Computed values

triclinic C28H26Sn2 [P-1, no. 2]
functional: SevenNet-0+D3(BJ) (machine-learned potential)
formation energy: 0.03 eV atom⁻¹

orthorhombic Al7P3As3Sb [Imm2, no. 44]
functional: AM05
remark: doubtful: it includes the strain energy of another functional's geometry
formation energy: -0.39 eV atom⁻¹

tetragonal Al2NaAgTe4 [I-4, no. 82]
functional: PET-OMat-S (machine-learned potential)
formation energy: -0.51 eV atom⁻¹

cubic Lu4NO3 [Pm-3m, no. 221]
functional: DFT (PBEsol)
formation energy: -2.62 eV atom⁻¹

orthorhombic MoTiAs2 [Pmc21, no. 26]
functional: r2SCAN meta-GGA
formation energy: -0.67 eV atom⁻¹

monoclinic Sn2CuSb3 [Cc, no. 9]
functional: DFT (PBEsol)
formation energy: 0.06 eV atom⁻¹

monoclinic Zn2GeSn3O6 [Cm, no. 8]
functional: r2SCAN+D3(BJ)
remark: doubtful: it includes the strain energy of another functional's geometry
formation energy: -1.36 eV atom⁻¹

tetragonal Mo3Ta4 [I4/mmm, no. 139]
functional: DFT (PBEsol)
formation energy: -0.17 eV atom⁻¹

tetragonal CoRb2F4 [I4/mmm, no. 139], FM
functional: rMS-RPBEl
remark: doubtful: it includes the strain energy of another functional's geometry
formation energy: -2.19 eV atom⁻¹

rhombohedral Pb4SSe2Te [R3m, no. 160]
functional: r2SCAN-L
formation energy: -0.63 eV atom⁻¹

Hf4BP3 [Pm-3m]
functional: AM05
formation energy: -1.13 eV atom⁻¹

orthorhombic MoCr4Ti2Ta [Pmmm, no. 47]
functional: DFT (PBEsol)
formation energy: 0.10 eV atom⁻¹

Sc6Ga2N [Fm-3m]
functional: r2SCAN meta-GGA
formation energy: -0.85 eV atom⁻¹

cubic Pb2ZrCaO6 [F-43m, no. 216]
functional: HSE06 hybrid DFT
formation energy: -2.04 eV atom⁻¹

rhombohedral SiGe8C [R3m, no. 160]
functional: MACE-MPA-0 (machine-learned potential)
formation energy: 0.26 eV atom⁻¹

rhombohedral BiGaCd2O6 [R3, no. 146]
functional: r2SCAN meta-GGA
formation energy: -1.36 eV atom⁻¹

orthorhombic AuAg12Sb3 [Fmm2, no. 42]
functional: AM05
remark: doubtful: it includes the strain energy of another functional's geometry
formation energy: -0.01 eV atom⁻¹

rhombohedral ZnHgMg2S4 [R3m, no. 160]
functional: r2SCAN meta-GGA
formation energy: -1.10 eV atom⁻¹

Ge2H4O2SSe [Pc]
functional: MS-PBEl
remark: doubtful: it includes the strain energy of another functional's geometry
formation energy: -0.23 eV atom⁻¹

cubic Ni2La2O7 [Fd-3m, no. 227]
functional: WC
remark: doubtful: it includes the strain energy of another functional's geometry
formation energy: -1.90 eV atom⁻¹

ScTaNb [P3m1]
functional: DFT-LDA
remark: doubtful: it includes the strain energy of another functional's geometry
formation energy: 0.14 eV atom⁻¹

TaWNb2Si4As4 [I4mm]
functional: HSE06 hybrid DFT
formation energy: -0.55 eV atom⁻¹

monoclinic magnesium metagermanate [P21/m, no. 11]
functional: DFT-LDA
remark: doubtful: it includes the strain energy of another functional's geometry
formation energy: -2.38 eV atom⁻¹
lab value: MgGeO3 (phase not stated): formation enthalpy = -1208.3 kJ/mol (298 K)

orthorhombic VTa4B6 [Cmmm, no. 65]
functional: PET-MAD-S 1.6 (machine-learned potential)
formation energy: -0.84 eV atom⁻¹

TaNbNiAl5 [Pmm2]
functional: MACE-MPA-0 (machine-learned potential)
formation energy: -0.35 eV atom⁻¹

tetragonal NiIr3Si2 [I-42d, no. 122]
functional: vdW-DF-cx
remark: doubtful: it includes the strain energy of another functional's geometry
formation energy: -0.39 eV atom⁻¹

trigonal C4GeSi7 [P3m1, no. 156]
functional: PET-OMat-S (machine-learned potential)
formation energy: 0.66 eV atom⁻¹

trigonal InAl5As3Bi3 [P3m1, no. 156]
functional: DFT (PBEsol)
formation energy: -0.07 eV atom⁻¹

cubic CaNaSb [F-43m, no. 216]
functional: PET-MAD-S 1.6 (machine-learned potential)
formation energy: -0.96 eV atom⁻¹

orthorhombic B2NP [Pmn21, no. 31]
functional: DFT (PBEsol)
formation energy: -0.41 eV atom⁻¹

monoclinic Ti6SiGe5 [C2, no. 5]
functional: DFT (PBEsol)
formation energy: -0.70 eV atom⁻¹

tetragonal AlCo2V [P4/mmm, no. 123]
functional: DFT (PBEsol)
formation energy: -0.39 eV atom⁻¹